Computed values

compound	symmetry	system	theory	result
CdZnSSe	Pm	-	DFT (r2SCAN)	lattice constant a 7.028 Å; lattice constant b 4.059 Å; lattice constant c 13.45 Å; β of the conventional cell 90.00 °
GdNi4Si	Cmmm	-	DFT-PBEsol	lattice constant a 5.014 Å; lattice constant b 8.103 Å; lattice constant c 3.907 Å; density 8.790 g/cm³; mean distance to the nearest neighbour 2.425 Å; mean distance from Si to its 8 nearest neighbours 2.362 Å
linzhiite (FeSi2)	-	Ta at the Fe position (Ta_Fe), sublattice concentration 1/8	DFT-PBEsol	lattice constant a 2.745 Å; lattice constant c 5.127 Å; mean distance from the doped site to its 8 nearest neighbours 2.498 Å; change in volume per atom 5.615 %
Pt4S3Se3Te2	P1	Ga substituting for Pt (next to 5 S and 1 Se), 1 in 8	r²SCAN+D3(BJ)	lattice constant a 3.743 Å; lattice constant b 6.468 Å; lattice constant c 10.93 Å; mean distance from the doped site to its 6 nearest neighbours 2.533 Å; change in volume per atom -0.654 %
LaVO4	I41/a	-	hybrid DFT (HSE06)	lattice constant a 5.185 Å; lattice constant c 11.94 Å
MgSc2Zn	P4/mmm	-	DFT (r2SCAN)	lattice constant a 3.393 Å; lattice constant c 7.269 Å; density 3.563 g/cm³; mean distance to the nearest neighbour 2.949 Å; shortest distance between two atoms 2.884 Å
SeO2	Pmc21	Bi substituting for Se (site 2 of 2), 1 in 8	rVV10	lattice constant a 5.239 Å; lattice constant b 4.350 Å; lattice constant c 8.039 Å; mean distance from the doped site to its 3 nearest neighbours 2.234 Å; change in volume per atom 4.140 %
CdHg3ZnSe5	Imm2	As at the Se position (As_Se) (site 4 of 5), sublattice concentration 1/15	DFT (r2SCAN)	lattice constant a 4.244 Å; lattice constant b 4.251 Å; lattice constant c 30.84 Å; mean distance from the doped site to its 4 nearest neighbours 2.571 Å; change in volume per atom -0.350 %
Pd4Ga3Ge	R3	-	DFT (r2SCAN)	lattice constant a 6.976 Å; lattice constant c 8.486 Å
MoN	P6_3/mmc	H at the N position (H_N), sublattice concentration 1/16	DFT (r2SCAN)	lattice constant a 2.850 Å; lattice constant c 11.37 Å; mean distance from the doped site to its 6 nearest neighbours 2.156 Å; change in volume per atom -0.342 %
Si3CGe2	Imm2	-	DFT (r2SCAN)	lattice constant a 3.608 Å; lattice constant b 10.93 Å; lattice constant c 5.155 Å
ZrIrSi	-	(100)-oriented slab, with a thickness of about 13 Å	DFT-PBEsol	lattice constant a 3.941 Å; lattice constant b 7.367 Å; mean distance to the nearest neighbour 2.516 Å; height between the outermost atoms 12.72 Å